Compound & System & Theory & Remark & Result \\
\hline
originally adsorbate-free Si(100) with buckled dimer rows in p(2×2) order, with 6.8 Cl nm⁻² added by adsorption & reaction HCl(g) → Cl(surface) + 1/2 H2(g), 1.18 nm² cell & rev-vdW-DF2//r²SCAN+rVV10 & r2SCAN+rVV10 missed its lab check on metals & mean reaction energy (from zero up to this coverage) -1.75 eV \\
initially clean NiSi(010) (Pnma setting, b the shortest axis) after adsorption of 10.6 Cl/nm² & reaction 1/2 Cl2(g) → Cl(surface), 1.13 nm² cell & r²SCAN+rVV10 & not checked against measurements; a rebuilt layer, which a real surface needn't reach; the starting surface has a lower form & mean reaction energy (from zero up to this coverage) -2.07 eV; mean reaction energy (from 7.1 per nm² up to this coverage) -1.73 eV \\
Si$_{0.5}$Ge$_{0.5}$(100)-(2×1), one H per dimer atom, with 3.3 H per nm² then replaced by F & reaction H(surface) + 1/2 F2(g) → F(surface) + 1/2 H2(g), 1.23 nm² cell & rev-vdW-DF2//r²SCAN+rVV10 & r2SCAN+rVV10 missed its lab check on metals; one random arrangement of the alloy & mean reaction energy (from zero up to this coverage) -3.70 eV \\
hydroxylated bixbyite In$_{2}$O$_{3}$(111) with a bridging OH coverage of 3.4 per nm², in which 1.1 OH per nm² have been replaced by F & reaction OH(surface) + HF(g) → F(surface) + H2O(g), 1.78 nm² cell & rev-vdW-DF2//r²SCAN+rVV10 & not checked against measurements & mean reaction energy (from zero up to this coverage) -0.37 eV; mean reaction energy (from 0.6 per nm² up to this coverage) -0.36 eV \\